First-principles data

* amorphous gallium zinc oxide with an atomic Ga:Zn ratio of 1:1, O atom (bonded to 2 Ga and 2 Zn; to 2 Ga and 1 Zn without the defect; 2.50 Å from the defect) at an O vacancy with one H 2.2 Å away (charge -1; as H on metal; the missing O was bonded to 1 Ga and 3 Zn; the metals nearest to the vacant site are Ga at 1.5 Å, Zn at 1.7 Å, Zn at 1.8 Å, Zn at 2.0 Å and Ga at 3.3 Å): r2SCAN (remark: not checked against measurements; a learned potential made the glass; metals trap two of the electrons; without the cell's charged background, about 0.2 eV higher per unit of positive charge; with the core hole its sign may differ) O 1s XPS binding energy shift (initial-state approximation) referenced to the mean of all O sites in the defect-free film -0.01 eV, O 1s binding energy shift in the initial-state approximation, relative to the same atom without the defect 0.16 eV
* Rh(CH2CHCH2)3* → Rh(CH2CHCH2)2* + CH2CHCH2* on Rh(211) with 2.2 CH2CHCH2/nm² preadsorbed, cell cross-section 1.78 nm^2: optB88-vdW//rev-vdW-DF2 (remark: the same calculation in rev-vdW-DF2 missed its lab check on clean surfaces' barriers; no saddle, as the path falls straight to the products) E_max(proposed path) − E(adsorbed reactant) 0.03 eV, energy of the highest point on the proposed path relative to the gas-phase reactant -2.00 eV
* CH3O* on Ru(10-15) with C5H5 preadsorbed at 1.8 nm⁻², cell cross-section 1.69 nm^2: r²SCAN+rVV10//rev-vdW-DF2 (remark: the same calculation in rev-vdW-DF2 missed its lab check on clean surfaces; the clean surface's cell may differ in width) adsorption energy difference from the bare surface (positive if weaker) 0.11 eV
* H at an interstitial site in amorphous InGaZnO4 formed by cooling at 3 K/ps, 168-atom supercell, sample 6: DD-PBE0 + transition-state theory with r²SCAN prefactors (remark: a learned potential made the glass; the activation energy is too high, to judge by measurements) effective activation energy of defect diffusion, charge state +1, 100 to 400 °C 1.33 eV, base-10 logarithm of the diffusivity prefactor D0 in cm²/s in the +1 charge state, 100–400 °C -1.6
* hexagonal osmium (Os) [P63/mmc], freestanding 0.65 nm (0001) film, slab of 3 atomic layers, ordered H adlayer (7.7 atoms/nm²) on the top surface, 300 K, transport along [1-100]: PBEsol on rescaled r²SCAN geometries (remark: not checked against measurements) Sharvin conductance per width GSh/W at a Fermi-level offset of -0.2 eV 10.5 G₀/nm, Sharvin conductance per width GSh/W at a Fermi-level offset of -0.1 eV 11.0 G₀/nm, Sharvin conductance per width GSh/W at a Fermi-level offset of +0.1 eV 11.4 G₀/nm, Sharvin conductance per width GSh/W at a Fermi-level offset of +0.2 eV 11.4 G₀/nm
* aluminum nitride (AlN), vacancy-Y pair (Va(N)–Y(Al)), charge 0, spin 1/2, about Cs symmetry, nucleus: Y with 4 N at 2.16 to 2.85 Å, part of the defect and with the most spin: HSE06 net unpaired spin inside the atomic Voronoi polyhedron 0.246 electrons, atomic s spin population ρs (PAW sphere) 0.004 electrons, p contribution to the site's PAW-sphere spin magnetisation 0.047 electrons, d contribution to the site's PAW-sphere spin magnetisation 0.192 electrons, f-orbital spin population in the atom's PAW sphere 0.007 electrons
* HZO (HfZrO4) [Pc], vacancy-Sc pair (Va(O)–Sc(Hf)), polar orthorhombic phase, Hf and Zr in alternate (001) planes, charge -1, on the O site with 2 Hf at 2.13 to 2.25 Å and 2 Zr at 2.13 to 2.26 Å, atom: O with 1 Hf at 2.01 Å, 1 Zr at 2.12 Å and 1 Sc at 2.14 Å, 2.1 Å from the defect: PBEsol ΔSCF on r²SCAN geometries (remark: such values missed their lab check) O 1s core-level shift relative to the same site in the perfect crystal -0.36 eV, O 1s core-level shift with respect to the site-averaged pristine bulk value -0.59 eV
* a free-standing (010) film of 12 cation layers cut from θ (C2/m) Al2O3, indexed on a 11.8 × 2.9 × 5.6 Å cell, bare: r²SCAN+rVV10 (remark: not checked against measurements) CN_eff (cation layer 1 from the surface, two-face average) 4.2, CN_eff (cation layer 2 from the surface, two-face average) 4.5, CN_eff (cation layer 3 from the surface, two-face average) 4.8, CN_eff (cation layer 4 from the surface, two-face average) 4.9, CN_eff (cation layer 5 from the surface, two-face average) 4.9, CN_eff (cation layer 6 from the surface, two-face average) 4.9